DFT results

Calculations on tetragonal BaNb5O8 (P4/m) with DFT-r2SCAN yield a ρ of 6.71 g/cc, a signed distance to the hull of all other phases (positive above) of -3 meV per atom, an E_coh of 6.79 eV atom⁻¹ and a density of states at the Fermi energy of 0.13 per eV per atom.
Calculations on BaN2 (C2/c) with r2SCAN+rVV10 yield a calculated electronic band gap of 0.00 eV.